Calculated properties

With DFT (LDA), we obtain for rhombohedral C2 Ta1 Ti1 in R3m an atomic volume of 13 Å³ per atom. Calculations on Cu2NiSn in F-43m (at 5 GPa) with DFT-PBE yield a density of states within about 0.2 eV of the Fermi energy of 0.376 states/eV per atom and an average electron speed at the Fermi level of 8.605 10⁵ m/s.